manganese disilicide in I4/mcm / PBE / lowest zone-centre optic mode frequency (negative when imaginary) 126.0 cm^-1
spinel silicon nitride, external pressure of 3 GPa / PBEsol / lowest zone-centre optic mode frequency (negative when imaginary) 311.9 cm^-1 / relative permittivity εr (electronic contribution, averaged over directions) 5.273 [expt.: Si3N4 (amorphous) at ambient pressure: electronic permittivity 3.8]
Zn3SeTe2 in I-4m2, +2.4% uniaxial strain along [001], other dimensions held / PBEsol / lowest zone-centre optic mode frequency (negative when imaginary) 52.02 cm^-1
ordered AlAs₀.₅Sb₀.₅ in P3m1, biaxial ε∥ = -3%, (0001) plane / PBEsol / lowest zone-centre optic mode frequency (negative when imaginary) 49.64 cm^-1
Cd₂HgZnSe₄ (cadmium mercury zinc selenide) in P3m1 / Stillinger-Weber (force field) / lowest zone-centre optic mode frequency (negative when imaginary) 39.93 cm^-1
GaAlNP in R3m / PET-MAD-S 1.6 (machine-learned potential) / lowest zone-centre optic mode frequency (negative when imaginary) 121.6 cm^-1
InBN₂ in P4̄m2 / PET-OMat-S (machine-learned potential) / lowest zone-centre optic mode frequency (negative when imaginary) 238.0 cm^-1
ilmenite magnesium metatitanate, external pressure of 10 GPa / PET-MAD-S 1.6 (machine-learned potential) / lowest zone-centre optic mode frequency (negative when imaginary) 243.4 cm^-1
RbYOTe in Pmm2, (001) biaxial strain, ε∥ = -2.25%, ε⊥ = 0 / PBEsol / lowest zone-centre optic mode frequency (negative when imaginary) 40.82 cm^-1
La₂CH₂ in I4̄m2 / PBEsol / lowest zone-centre optic mode frequency (negative when imaginary) -190.5 cm^-1
AgCu3O2 in R-3m, at 16 GPa / PBEsol / lowest zone-centre optic mode frequency (negative when imaginary) 67.01 cm^-1
CdZnW2O8 in P2 / MACE-MPA-0 (machine-learned potential) / lowest zone-centre optic mode frequency (negative when imaginary) 77.94 cm^-1
Ga₄TeSe₂S in P3m1 / SevenNet-0+D3(BJ) (machine-learned potential) / lowest zone-centre optic mode frequency (negative when imaginary) 17.97 cm^-1
CdZnSe2 in P3m1, -0.5% biaxial strain in the (0001) plane / WC / lowest zone-centre optic mode frequency (negative when imaginary) 33.35 cm^-1
TeSe5 in C2 / PBE / lowest zone-centre optic mode frequency (negative when imaginary) 48.70 cm^-1
pyrite-type ruthenium ditelluride, biaxial ε∥ = +1%, (001) plane / PBE / lowest zone-centre optic mode frequency (negative when imaginary) 96.85 cm^-1
HfZrTi₂O₈ (hafnium zirconium titanium oxide) in Pmm2, +1.2% uniaxial strain parallel to [001] / PBEsol / lowest zone-centre optic mode frequency (negative when imaginary) -140.6 cm^-1
calcium zirconium oxide in P4mm, lattice fixed to that of PbZrO₃ / SevenNet-0 (machine-learned potential) / lowest zone-centre optic mode frequency (negative when imaginary) 79.80 cm^-1
ScPbPBr₂ in P6̄m2, external pressure of 4.5 GPa / r2SCAN+rVV10 / lowest zone-centre optic mode frequency (negative when imaginary) -152.5 cm^-1
InAlN2 in P3m1, +0.5% uniaxial strain along [0001] / MACE-MPA-0 (machine-learned potential) / lowest zone-centre optic mode frequency (negative when imaginary) 139.5 cm^-1
Mg2PBr in P3m1, -3.6% biaxial strain in the (0001) plane / PBE / lowest zone-centre optic mode frequency (negative when imaginary) 71.07 cm^-1
ordered In₀.₇₅Ga₀.₂₅S in Cmmm, lattice fixed to that of In₃GaSe₄ / r²SCAN / lowest zone-centre optic mode frequency (negative when imaginary) -212.3 cm^-1
zinc blende cadmium selenide in F4̄3m, +3% uniaxial strain parallel to [001] / vdW-DF-C09 / lowest zone-centre optic mode frequency (negative when imaginary) 176.8 cm^-1
Ti₂PdCu intermetallic in Pmm2 / EAM (force field) / lowest zone-centre optic mode frequency (negative when imaginary) 79.91 cm^-1